Computed values

rev-vdW-DF2 gives boron nitride (Fmm2, No. 42) an E − E(P63/mmc) of -0.02 meV/atom.